Computed values

1. LuCoB2 (Pnma): r²SCAN volume 10.8 Å³/atom
2. orthorhombic KCuHfS3 (Cmcm, #63): r2SCAN+rVV10 volume 20.8 Å³/atom
3. hexagonal Rh3TlSn2 (P6/mmm, #191): r²SCAN volume 19.8 Å³/atom
4. rhombohedral BaSbO3 (R-3, #148): r2SCAN with independent particles and G0W0's gap, at long wavelengths independent-particle birefringence Δn in the long-wavelength limit 0.013, n(0) (IPA) 2.31
5. BaNb2WSe6 (P-6): r²SCAN net spin moment 0.00 μB per atom
6. MgRh2Ge (Fm-3m): phonons alone in r2SCAN, at 300 K mean free path of conduction electrons at 300 K with the r2SCAN meta-GGA 25.6 nm
7. rhombohedral LuThS2 (R-3m, #166): r²SCAN mass per unit volume 9.13 g/cm^3, energy above the convex hull of competing phases 3 meV atom⁻¹, cohesive energy per atom 6.10 eV per atom, electronic DOS g(E_F) 0.49 per eV per atom
8. tetragonal lanthanum orthoarsenate (LaAsO4) (I41/a, #88): r²SCAN maximum zone-center phonon frequency without the nonanalytic correction 829 cm⁻¹, frequency of the most intense Raman mode in the 120–400 cm⁻¹ range 335 cm⁻¹, absolute Raman efficiency of the dominant line in the 120–400 cm⁻¹ window 81.7 10⁻⁹ per cm and steradian, total Raman efficiency S_tot in the 120–400 cm⁻¹ window without LO lines 213.1 10⁻⁹ per cm and steradian, area of the dominant Raman band in the 120–400 cm⁻¹ window normalised to the whole-spectrum area 13 %
9. tetragonal CaYRh4Sn2 (P4/mmm, #123): r²SCAN volume 17.8 Å³/atom
10. monoclinic Cs2GeTeS2 (C2/m, #12): G0W0 with spin-orbit coupling calculated band gap 3.38 eV
11. cubic ZrRh3B (Pm-3m, #221): r²SCAN ΔH_f -0.80 eV per atom
12. tetragonal RuBe2Si (I4/mmm, #139): r²SCAN volume 10.6 Å³/atom
13. cubic LuZrPd2 (Fm-3m, #225): r²SCAN net spin moment 0.00 μB per atom
14. cubic Cs3SbSe4 (I-43m, #217): r2SCAN+rVV10 mass per unit volume 4.38 g/cm^3, energy above the convex hull of competing phases 42 meV atom⁻¹, cohesive energy per atom 3.04 eV per atom
15. trigonal LiBaLuF6 (P312, #149): HSE calculated band gap 8.83 eV
16. orthorhombic CsLaZnTe3 (Cmcm, #63): r2SCAN, of the electrons alone, at long wavelengths optical anisotropy Δn 0.381, real part of the refractive index 2.415
17. cubic magnesium cobaltite (MgCo2O4) (Fd-3m, #227): r2SCAN+U ΔH_f -1.78 eV per atom
18. cubic Yb2RhH6 (Fm-3m, #225): r²SCAN volume 10.0 Å³/atom
19. tetragonal BaZn4As3 (P4/mmm, #123), without spin polarization: r²SCAN mass per unit volume 5.96 g/cm^3, cohesive energy per atom 2.53 eV per atom, electronic DOS g(E_F) 0.183 per eV per atom
20. tetragonal CaLaOs4B4 (P4/mmm, #123): r2SCAN+rVV10 ΔH_f -0.33 eV per atom
21. Br2ClF (P21/m): HSE calculated smallest direct gap 3.17 eV
22. hexagonal BaZnGe (P63/mmc, #194): r²SCAN spectral width of the hyperbolic region 0.00 eV, metric chroma (C*) 9, color coordinate L* 69, CIE a* 7, b* 6, minimum plasma energy over polarizations 1.14 eV
23. SbSeCl (C2/m): r2SCAN+D4 ΔH_f -0.61 eV per atom
24. trigonal Mg2SbI (P-3m1, #164): r2SCAN+rVV10 energy separation to the next band at the valence band maximum 0.00 eV, smallest vertical gap to the next band up among states near the conduction band edge 0.20 eV, minimum VB1–VB2 splitting over states near the VBM 0.00 eV, limited DOS effective mass of electrons 1.19 mₑ